Computed values

InGaO3 (space group No. 161), Cd dopant on an In site (Cd(In)), 1 of 8 replaced; DFT (PBE); total spin magnetic moment of the cell: 1 μ_B; maximum atom-resolved spin moment: 0.126 μ_B
HfSiC2 (space group P3m1), N substituting for C (next to 4 Si), 25% N; DFT (r2SCAN) (remark: doubtful: the moment doesn't fit the electron count, so bands are partly filled on this k-mesh); total spin magnetic moment of the cell: 0.875 μ_B; maximum atom-resolved spin moment: 0.170 μ_B